{"formula": "Ta2AuAl", "sg": "P4mm", "case": "(110) surface, 4.0 Å film", "xc": "HSEsol", "remark": "doubtful: it includes the strain energy of another functional's geometry", "surface energy per unit area [J m⁻²]": 2.18}
{"formula": "La₄Y₄Sc", "sg": "I4/mmm, no. 139", "case": "(0 0 1) slab, 10.1 Å slab", "xc": "r2SCAN", "surface energy per unit area [J m⁻²]": 0.86}
{"formula": "Sc₃Zr", "sg": "P6₃/mmc, no. 194", "case": "(0001) slab, 5.1 Å slab", "xc": "r2SCAN", "surface energy per unit area [J m⁻²]": 1.34}
{"formula": "SrLaSi₄", "sg": "I4̄m2, no. 119", "case": "(1 0 0) slab, 8.7 Å slab", "xc": "HSE06", "remark": "doubtful: it includes the strain energy of another functional's geometry", "surface energy per unit area [J m⁻²]": 0.98}
{"formula": "NpFe2Ge2", "sg": "I4/mmm", "case": "(100) surface, 4.0 Å film", "xc": "PBEsol+SOC", "remark": "doubtful: the reference from which the result counts may be unsound", "surface energy per unit area [J m⁻²]": 1.31}
{"formula": "CuGa2AsSe2", "sg": "Cmc21", "case": "(010) surface, 10.3 Å film", "xc": "PBEsol+D3(BJ)", "remark": "doubtful: it includes the strain energy of another functional's geometry", "surface energy per unit area [J m⁻²]": 0.68}
{"formula": "Rb₂NiBr₅", "sg": "I4mm, no. 107", "case": "(1 0 0) slab, 7.4 Å slab", "xc": "r2SCAN+rVV10", "remark": "doubtful: it includes the strain energy of another functional's geometry", "surface energy per unit area [J m⁻²]": 0.19}
{"formula": "Pt₂Au", "sg": "I4/mmm, no. 139", "case": "(1 1 0) slab, 5.9 Å slab", "xc": "EAM (force field)", "surface energy per unit area [J m⁻²]": 1.06}
{"formula": "ordered In₀.₂₅Al₀.₇₅P", "sg": "Cm, no. 8", "case": "(0 1 0) slab, 5.9 Å slab", "xc": "LDA", "remark": "doubtful: it includes the strain energy of another functional's geometry", "surface energy per unit area [J m⁻²]": 0.97}
{"formula": "TaSnSe₂", "sg": "P6₃/mmc, no. 194", "case": "(112̄0) slab, 6.8 Å slab", "xc": "HSE06", "remark": "doubtful: it includes the strain energy of another functional's geometry", "surface energy per unit area [J m⁻²]": 0.83}
{"formula": "PdAl", "sg": "P2₁3, no. 198", "case": "(1 1 0) slab, 13.7 Å slab", "xc": "MEAM (force field)", "surface energy per unit area [J m⁻²]": 1.54}
{"formula": "Cs₂SrMnBr₆", "sg": "P3̄m1, no. 164", "case": "(101̄0) slab, 20.0 Å slab", "xc": "SOGGA", "remark": "doubtful: it includes the strain energy of another functional's geometry", "surface energy per unit area [J m⁻²]": 0.07}
{"formula": "LaCuAuGe2", "sg": "I-4m2", "case": "(100) surface, 6.4 Å film", "xc": "PBEsol", "surface energy per unit area [J m⁻²]": 1.32}
{"formula": "PdF4", "sg": "Fdd2", "case": "(100) surface, 6.9 Å film", "xc": "MACE-MPA-0+D3(BJ) (machine-learned potential)", "surface energy per unit area [J m⁻²]": 0.57}
{"formula": "Pd₅AgSn₃", "sg": "P6₃/mcm, no. 193", "case": "(101̄0) slab, 13.7 Å slab", "xc": "PBEsol", "surface energy per unit area [J m⁻²]": 1.09}
{"formula": "YScPt₂", "sg": "Fm3̄m, no. 225", "case": "(1 1 0) slab, 4.8 Å slab", "xc": "r2SCAN+SOC", "surface energy per unit area [J m⁻²]": 1.05}